- La3YO6 (#148), -3% biaxial strain in the (0001) plane: PBE electron effective mass 0.62 electron masses
- CaPbSn2O6 (#123): PBE electron effective mass 0.23 electron masses
- LiAgCSe3 (#9): LAK electron effective mass 1.82 electron masses
- MgCdSnGeO6 (#146), +3% biaxial strain in the (0001) plane: optB88-vdW electron effective mass 0.22 electron masses
- NaMgLaMoO6 (#216): vdW-DF-cx electron effective mass 0.98 electron masses
- ordered MoS0.5Se1.5 (#31), -0.8% biaxial strain in the (001) plane: rev-vdW-DF2 (remark: doubtful) electron effective mass 0.54 electron masses
- AlGa3B4N4P4 (#187), +3% biaxial strain in the (0001) plane: PBE+D3(BJ) (remark: doubtful: the gap is so narrow that the bands may be inverted) electron effective mass 0.12 electron masses
- Sn4Ge2HfSiO16 (#69): PBE electron effective mass 0.22 electron masses
- MgGeO3 (#12): PBEsol electron effective mass 0.31 electron masses
- GaN, +0.75% biaxial strain in the (0001) plane: r2SCAN+D3(BJ)-ATM electron effective mass 0.18 electron masses; vs experimental value: unstrained GaN (wurtzite, P63mc): electron mass = 0.2 m_e (300 K)
- BaPbHfZrO6 (#47), +2% uniaxial strain along [010], other dimensions held: rSCAN (remark: doubtful) electron effective mass 0.72 electron masses
- BiSeI (#62): PBE+D3(BJ) electron effective mass 0.26 electron masses
- Lu2NAs (#156): PBE electron effective mass 0.27 electron masses
- Mg2GeSiN4 (#7), +1.6% uniaxial strain along [100], other dimensions held: PBEsol electron effective mass 0.29 electron masses
- RbCdScN2 (#115), on the lattice of RbMgScN2: PBE electron effective mass 0.26 electron masses
- PbSnO3 (Pm-3m), on the lattice of PbTiO3: r2SCAN+rVV10 electron effective mass 0.29 electron masses
- K4ZnAs2 (R-3m): PBEsol electron effective mass 0.23 electron masses
- MgZnSc4O8 (#216), on the lattice of MgZnIn4O8: PBEsol electron effective mass 0.47 electron masses
- Pb3SnI8 (#156): rev-vdW-DF2 electron effective mass 0.35 electron masses
- ordered Mg0.5Zn0.5O (#115), -0.8% biaxial strain in the (110) plane: r2SCAN electron effective mass 0.29 electron masses
- ordered GaTe0.5Se0.5 (#156), -0.8% uniaxial strain along [11-20]: PBE+D3(BJ) (remark: doubtful: the gap is so narrow that the bands may be inverted) electron effective mass 0.07 electron masses
- W3MoSSe7 (P3m1), +1% biaxial strain in the (0001) plane: rev-vdW-DF2 electron effective mass 0.48 electron masses
- Ge3Si5 (Cm): PBEsol electron effective mass 0.27 electron masses
- Cs2RbTaO8 (#121): LDA electron effective mass 1.20 electron masses